Vacancy-mediated N diffusion on the C sublattice in 4H-SiC (space group P63mc) (path: the lowest for long-range travel within one plane, charge +2) was studied in r²SCAN (remark: a rival form or path lies close; the pair may not be bound; the supercell may bias an open shell's anisotropy; not checked against measurements), where its ΔP_min, lowest principal value of the transition-state elastic dipole tensor less the orientational average of the ground-state one (P > 0 for expansion) equals -8.6 eV, its middle eigenvalue of ΔP = P_saddle − ⟨P_ground state⟩, with ⟨ ⟩ the average over orientations (positive for lattice expansion) equals 0.9 eV and its largest principal value of the saddle-point elastic dipole tensor relative to the orientationally averaged ground-state dipole tensor (positive for lattice expansion) equals 23.9 eV.
Vacancy-mediated N diffusion on the O sublattice in monoclinic HfO2 (space group P21/c) (path: the lowest for long-range travel along one line, charge -1) was studied in HSE (remark: a rival form or path lies close; not checked against measurements), where its ΔP_min, lowest principal value of the transition-state elastic dipole tensor less the orientational average of the ground-state one (P > 0 for expansion) equals -5.2 eV, its middle eigenvalue of ΔP = P_saddle − ⟨P_ground state⟩, with ⟨ ⟩ the average over orientations (positive for lattice expansion) equals -1.4 eV and its largest principal value of the saddle-point elastic dipole tensor relative to the orientationally averaged ground-state dipole tensor (positive for lattice expansion) equals 3.6 eV.